Computed values

## Na3VO4 [I-42m], Sn substituting for V, 1 in 4
r2SCAN+D3(BJ)-ATM results
substitution energy: 7.26 eV

## orthorhombic iridium platinum oxide (IrPtO₄) [#65], F_O center (next to 1 Ir and 2 Pt), 1 in 16
SevenNet-l3i5 (machine-learned potential) results
substitution energy: -0.42 eV

## trigonal ordered SnS₁.₂₅Se₀.₇₅ [#156], Al_Sn center (site 2 of 4), 1 in 12
PBE+D3(BJ) results
substitution energy: -0.46 eV

## rhombohedral ordered BiGa₀.₅Al₀.₅O₃ [#146], Sn_Bi center (site 1 of 2), 1 in 8
DFT (LDA) results
substitution energy: 0.63 eV